Calculated properties

LAK on r2SCAN geometries run on amorphous InGaZnO4 generated with a cooling rate of 270 K/ps, Zn atom (bonded to 4 O; 3.87 Å from the defect) at an O vacancy (charge 0; the missing O was bonded to 1 In, 2 Ga and 1 Zn; nearest metals In at 1.2 Å, Ga at 1.7 Å, Ga at 2.3 Å, Zn at 2.6 Å and In at 3.6 Å) (remark: such values missed their lab check; a learned potential made the glass) finished: ⁶⁷Zn quadrupolar coupling constant C_Q = 30.7 MHz
HSE06 on r2SCAN geometries run on amorphous indium zinc oxide with an atomic In:Zn ratio of 1:1, Zn atom (bonded to 4 O at 1.95 to 2.00 Å), quenched structure 3, no defects (remark: such values missed their lab check; a learned potential made the glass) finished: ⁶⁷Zn quadrupolar coupling constant C_Q = 10.0 MHz
HSE06 on r2SCAN geometries run on amorphous In-Ga-Zn-O (In:Ga:Zn = 4:2:3), Zn atom (bonded to 3 O and 1 H; to 4 O without the defect; 1.75 Å from the defect) at interstitial H (charge -1; as H on metal; nearest metals Zn at 1.7 Å, Zn at 1.8 Å, In at 2.4 Å, In at 3.2 Å and Ga at 3.2 Å) (remark: such values missed their lab check; a learned potential made the glass; usually not the lowest form at this charge; includes a lasting rearrangement of the glass) finished: ⁶⁷Zn quadrupolar coupling constant C_Q = 17.7 MHz
LAK on r2SCAN geometries run on amorphous In-Ga-Zn-O (In:Ga:Zn = 1:3:6), Zn atom (bonded to 4 O; to 5 O without the defect; 3.17 Å from the defect) at interstitial H (charge -1; as a hydroxyl; nearest metals Ga at 2.4 Å, Zn at 2.5 Å, Zn at 2.6 Å, Zn at 2.7 Å and Ga at 2.9 Å) (remark: such values missed their lab check; a learned potential made the glass; metals trap two of the electrons, and in HSE06 such forms are almost never as stable as charge +1; includes a lasting rearrangement of the glass; the sign means little, as η is near 1) finished: ⁶⁷Zn quadrupolar coupling constant C_Q = -10.8 MHz
r2SCAN with semicore states run on amorphous indium zinc oxide with an atomic In:Zn ratio of 1:3, Zn atom (bonded to 5 O at 2.01 to 2.15 Å) (the lower in coupling of 2 such), quenched structure 2, no defects (remark: such values missed their lab check; a learned potential made the glass) finished: ⁶⁷Zn quadrupolar coupling constant C_Q = 21.3 MHz
LAK on r2SCAN geometries run on amorphous In-Ga-Zn-O (In:Ga:Zn = 1:2:1), Zn atom (neighbours O at 1.96, 2.00 and 2.00 Å; H at 1.64 Å; nearest metal Zn at 2.89 Å; 1.64 Å from the defect) at an O vacancy holding two H (charge 0; as two H on metals; the missing O was bonded to 1 Ga and 3 Zn; nearest metals Zn at 1.7 Å, Zn at 1.9 Å, Zn at 1.9 Å, Ga at 2.4 Å and In at 3.5 Å) (remark: such values missed their lab check; a learned potential made the glass; includes a lasting rearrangement of the glass) finished: ⁶⁷Zn quadrupolar coupling constant C_Q = 17.3 MHz, quadrupole asymmetry parameter η = 0.82
LAK on r2SCAN geometries run on amorphous In-Ga-Zn-O (In:Ga:Zn = 1:1:2), Zn atom (bonded to 4 O; 3.35 Å from the defect) at an O vacancy (charge +2; the missing O was bonded to 1 In, 1 Ga and 2 Zn; nearest metals Zn at 1.8 Å, In at 2.3 Å, Zn at 2.5 Å, Zn at 3.0 Å and Ga at 3.1 Å) (remark: such values missed their lab check; a learned potential made the glass; includes a lasting rearrangement of the glass) finished: ⁶⁷Zn quadrupolar coupling constant C_Q = 25.3 MHz
LAK on r2SCAN geometries run on amorphous In-Ga-Zn-O (In:Ga:Zn = 1:1:4), Zn atom (bonded to 3 O; to 4 O without the defect; 1.69 Å from the defect) at an O vacancy (charge 0; the missing O was bonded to 1 In and 3 Zn; nearest metals Zn at 1.5 Å, Zn at 1.7 Å, Zn at 1.8 Å, In at 2.3 Å and Zn at 3.3 Å) (remark: such values missed their lab check; a learned potential made the glass) finished: ⁶⁷Zn quadrupolar coupling constant C_Q = 12.6 MHz